Calculated properties

## Sr<sub>2</sub>Rh<sub>3</sub>Sb<sub>4</sub> (#69), (001) face, t<sub>film</sub> = 13.3 Å
HSE06 results
electronic DOS in a window of about ±0.2 eV centered on the Fermi energy: 0.478 states/eV per atom